First-principles data

compound  case  theory  remark  result
hydroxylated α-cristobalite SiO$_2$(101) with 4.9 single silanols per nm²  reaction O-Zr(NMe2)3* → O-Zr(NMe2)(NMeCH2)* + HNMe2 (hydrogen transfer between ligands; following O-H* + Zr(NMe2)4 → O-Zr(NMe2)3* + HNMe2; the grafted Zr is bonded to one O and one OH of the surface), in-plane supercell area 1.63 nm²  rev-vdW-DF2//r2SCAN+rVV10  not checked against measurements; a lower path may exist  activation energy barrier (E$_a$) 1.30 eV
clean Si(001)-2×1  reaction Al (second layer) + Si (top layer) → Al (top layer) + Si (second layer) (direct exchange between the top two layers; the two bonded atoms swap places directly, with no adatom or vacancy to help), 2.36 nm² cell  HSE06-D3(BJ)//r2SCAN+rVV10  not checked against measurements; its electronic state is in doubt  activation energy barrier (E$_a$) 1.65 eV; E$_b$,rev from an intermediate state 2.03 eV
Si$_{0.5}$Ge$_{0.5}$(100)-2×1 capped with one Cl per dimer atom  etch step (*Ge)(*GeCl)(*Si)SiCl → the surface without it + SiCl2(g) (SiCl2 leaving, with its neighbour's Cl), 1.22 nm² slab cell  HSE06-D3(BJ)//r2SCAN+rVV10  r2SCAN+rVV10 missed its lab check on barriers; a lower path may exist; for the first to leave a perfect terrace; one random arrangement of the alloy; the products lie above the transition state; the saddle covers only part of the step  forward activation energy 3.32 eV
(000-1)-oriented 4H-SiC with an otherwise H-saturated surface  reaction SiH3* + H* → SiH2* + H2(g) (elimination from an adsorbed fragment; the group's H leaves with the other site's H) at two neighbouring top atoms (C-SiH3 and C-H), A$_{cell}$ = 0.98 nm²  RPBE//r2SCAN+rVV10  not checked against measurements  reaction barrier 3.53 eV; reverse barrier from the adsorbed products 1.87 eV
bare TiN(100) slab  reaction [C2H5O]* + Ru(tmm)(CO)3 → [C2H5O]Ru(tmm)(CO)2* + CO (Ru(tmm)(CO)3 = tricarbonyl(trimethylenemethane)ruthenium) at a full inhibitor layer of ethanol (bound by EtOH → C2H5O* + ½ H2; 6.7 per nm²), in-plane cell area 1.78 nm²  rev-vdW-DF2//r2SCAN+rVV10  not checked against measurements; from a constrained structure, not a true saddle; its electronic state is in doubt  activation energy from the adsorbed state 5.63 eV
β-Si$_3$N$_4$(0001) surface with 6.0 NH$_2$/nm² and 6.0 NH/nm²  reaction N-Hf(NH2)(NMe2)2* + NH3 → N-Hf(NH2)2(NMe2)* + HNMe2 (co-reactant's ligand exchange; following N-H* + Hf(NMe2)4 → N-Hf(NMe2)3* + HNMe2 and then N-Hf(NMe2)3* + NH3 → N-Hf(NH2)(NMe2)2* + HNMe2; the grafted Hf is bonded to one NH and one NH2 of the surface), in-plane supercell area 1.50 nm²  r2SCAN+rVV10  this method missed its lab check on barriers  activation barrier relative to the adsorbed state 0.80 eV; E$_{TS}$ relative to separated reactants 0.21 eV; reverse barrier from the adsorbed products 0.39 eV; overall energy barrier including desorption (largest rise from any state to a later one) 0.93 eV
hydrogen-passivated germanium (110) surface outside the reaction site  reaction Si3H8(g) → Si2H5* + SiH3* (dissociative adsorption) at two bonded surface atoms (bare Ge and bare Ge), in-plane supercell area 1.36 nm²  r2SCAN+rVV10  this method missed its lab check on barriers  activation barrier relative to the adsorbed state 0.81 eV; E$_{TS}$ relative to separated reactants 0.27 eV; reverse barrier 2.26 eV; overall energy barrier (largest rise from any state to a later one) 0.81 eV
dimer-reconstructed Si(100)-(2×1) surface with each dimer atom capped by one H  etch step H2O2(g) → H2O (near the surface, with no covalent bond to it) + O (on its neighbour Si and a further Si), with the surface's Si-Si parted (the first reaction of H2O2 near the Ge-Si back bond of (*Si)2(*SiH)GeH; Ge in place of the reacting Si atom), 1.18 nm² slab cell  RPBE//r2SCAN+rVV10  r2SCAN+rVV10 missed its lab check on barriers; another bond may react more easily  activation barrier relative to the adsorbed state 0.86 eV; transition state energy with respect to the separated reactants 1.00 eV; reverse barrier 4.95 eV; overall barrier (largest rise from any state to a later one) 1.00 eV
amorphous TiO2  reaction Ti-O + H2O → Ti-OH + H-O of one molecule with one Ti-O bond, at the bond with the lowest transition state found  r2SCAN+rVV10  barely checked against measurements; a learned potential made the glass; probably about 0.2 eV too low, to judge by coupled cluster on molecules; the search is unsure in glasses with a metal; the attacked bond doesn't fully break  reaction barrier measured from the molecule's most stable state beside the bond 0.59 eV
aminated monoclinic HfO$_2$(001) with 3.8 nm⁻² of bridging NH$_2$ and 3.8 nm⁻² of bridging OH  etch step *Hf + *OH + HF(g) → *Hf-F + H2O(g) (HF turning OH into H2O), 1.06 nm² slab cell  RPBE//r2SCAN+rVV10  not checked against measurements; the surface is metastable, as it has a lower form  activation barrier relative to the adsorbed state 0.24 eV; transition state energy with respect to the separated reactants 0.17 eV
fluorine-terminated bixbyite-type In$_2$O$_3$(111) with a F surface density of 3.4 nm⁻²  ligand transfer F* + SiCl4 → Cl* + SiFCl3, which hands Cl to a top In atom (originally bonded to 3 O and 3 F), 1.78 nm² slab cell  RPBE//r2SCAN+rVV10  r2SCAN+rVV10 missed its lab check on barriers  activation barrier relative to the adsorbed state 1.32 eV; transition state energy with respect to the separated reactants 1.68 eV; reverse barrier from the adsorbed products 1.95 eV; overall barrier including desorption (largest rise from any state to a later one) 1.68 eV
fluorinated (0001)-oriented alpha-phase Al$_2$O$_3$, fluorine areal density 15.3×10¹⁴ cm⁻²  ligand transfer F* + Al(CH3)3 → CH3* + AlF(CH3)2, which hands CH3 to a top Al atom (originally bonded to 3 O and 3 F), 1.37 nm² slab cell  HSE06-D3(BJ)//r2SCAN+rVV10  r2SCAN+rVV10 missed its lab check on barriers; a surface atom is also pulled from its site  activation barrier relative to the adsorbed state 1.51 eV; transition state energy with respect to the separated reactants 1.02 eV; reverse barrier from the adsorbed products 0.72 eV
bare Cu(111) slab  reaction benzotriazole → C6H4N3* + H* (by N-H scission), in-plane cell area 0.88 nm²  optB88-vdW//r2SCAN+rVV10  r2SCAN+rVV10 missed its lab check on barriers  activation energy from the adsorbed state 0.85 eV; E$_{TS}$ relative to the separated reactants -0.03 eV
bare Mo(110) slab  reaction IMe → C5H7N2* + H* (by C-H scission; IMe = 1,3-dimethylimidazol-2-ylidene), in-plane cell area 1.12 nm²  optB88-vdW//r2SCAN+rVV10  r2SCAN+rVV10 missed its lab check on barriers  activation energy from the adsorbed state 1.01 eV; E$_{TS}$ relative to the separated reactants -2.25 eV